Ni6Sb (P4/mmm) was studied in r²SCAN+rVV10, where its near-Fermi-level density of states (DOS, window half-width ≈ 0.4 eV) equals 0.980 states/eV per atom, its spin polarization around the Fermi energy equals -57.84 % and its highest spin magnetic moment among all atomic sites equals 0.886 μ_B. Within HISS, a two-dimensional crystal of ordered InTe0.25Se0.375S0.375 (Cm, No. 8) (1-layer) (remark: doubtful) is found to have an electron affinity (EA) of 3.94 eV. A Bi atom occupying a Te lattice site in ordered BeSe0.5Te0.5 (I-42d, No. 122) (site fraction 1/16) was studied in PET-OMat-S (machine-learned potential), where its substitution energy E_sub equals 2.31 eV. Within DFT (PBEsol), In3Ga2Sn2 (C2/m, No. 12) is found to have a lattice parameter a of 10.19 Å, a b of 5.100 Å, a unit cell dimension c of 6.405 Å, a crystallographic density D_x of 7.208 g/cm3, a mean nearest-neighbour (NN) spacing of 2.909 Å and a conventional unit cell angle β of 92.87 °. Within TM, W substituting for Sc in SrScPt2In (I-4m2) (1 in 5) (remark: doubtful: it includes the strain energy of another functional's geometry) is found to have a substitution energy E_sub of 3.11 eV. The (11-20) face of Y2NiZnO6 (R-3, No. 148) (film thickness 5.4 Å) was studied in DFT (r2SCAN), where its VBM depth below vacuum equals 6.39 eV. CoCuIn3 (P3m1, No. 156) was studied in DFT-LDA, where its near-Fermi-level density of states (DOS, window half-width ≈ 0.2 eV) equals 0.388 states/eV per atom. Neutral Ta on the W site (8-fold site) in Ta5W4Pd (P4/mmm, No. 123) (supercell size: 40 atoms) was studied in r²SCAN+SOC, where its near-Fermi-level density of states (DOS, window half-width ≈ 0.4 eV) equals 0.737 states/eV per atom.